Calculated properties

intermetallic Sc2AuAl3 (Pmm2) by PBEsol => K0 98 GPa
AgBC4P4 (P-43m) by PET-OMAD-S (machine-learned potential) => K0 30 GPa
intermetallic YAlGa (P-6m2) by PBEsol (remark: doubtful: it relaxed to a cell whose proportions differ from the given one's by over 8%) => K0 80 GPa
Zn7S5Te2 (R3m) by Stillinger-Weber (force field) => K0 106 GPa
intermetallic BaCaLa2Ir (P4/mmm) by PBEsol => K0 39 GPa
Ca2AuSb (Fm-3m) by PET-OMAD-S (machine-learned potential) => K0 48 GPa
Rb2PdSSe (Imm2) by PBEsol => K0 32 GPa
intermetallic BaLa2Hg3 (P4/mmm) by PET-OMAD-S (machine-learned potential) => K0 44 GPa
CaHfP (calcium hafnium phosphide) (P4/nmm) by PBEsol => K0 80 GPa
Ru3Zn (Pmmm) by SevenNet-0 (machine-learned potential) => K0 249 GPa
BaSr5S2Se4 (Cm) by MACE-MPA-0+D3(BJ) (machine-learned potential) => K0 46 GPa
Mo2GeSi3 (Cm) by PBEsol => K0 209 GPa
InAsO4 (I41/a) by LDA => K0 177 GPa
PdNi2Al (P4/mmm) by HSE06 => K0 155 GPa
RbKTe (rubidium potassium telluride) (P4/nmm) by SevenNet-0 (machine-learned potential) => K0 12 GPa
PdCo3Si4 (palladium cobalt silicide) (R3) by PBEsol => K0 224 GPa
RaSnCl6 (radium tin chloride) (R-3) by PBEsol => K0 22 GPa
intermetallic VNb2Mn3 (P4/mmm) by PBEsol => K0 244 GPa
Y2OS2 (Cmc21) by MACE-MPA-0+D3(BJ) (machine-learned potential) => K0 92 GPa
LaSc2Mg3 (P4/mmm) by PET-OMat-S (machine-learned potential) (remark: doubtful: it relaxed to a cell whose proportions differ from the given one's by over 8%) => K0 41 GPa
Ba2ZnAsP (Ima2) by PBEsol => K0 43 GPa
Sc2InAlN4 (scandium indium aluminum nitride) (P2/m) by N12 => K0 215 GPa
VZrCN (P4/nmm) by MACE-MPA-0 (machine-learned potential) => K0 261 GPa
NaAg3TiS4 (sodium silver titanium sulfide) (P-43m) by MACE-MPA-0 (machine-learned potential) => K0 28 GPa
Ag2HgSnS2Te2 (Fmm2) by PBEsol => K0 50 GPa
TiNbMoZn (P4mm) by PBEsol => K0 166 GPa
InRhTe2 (indium rhodium telluride) (R-3m) by PBEsol => K0 34 GPa
intermetallic ZrGa2Al (I-4m2) by PBEsol => K0 111 GPa
Al4PAsSb2 (Pmm2) by PBEsol => K0 65 GPa
intermetallic SrPdCuZn (R3m) by PBEsol => K0 57 GPa
In2GaPSb2 (P3m1) by MACE-MPA-0 (machine-learned potential) => K0 49 GPa
Ba2SrV2O8 (barium strontium vanadium oxide) (R-3m) by revPBE0 => K0 71 GPa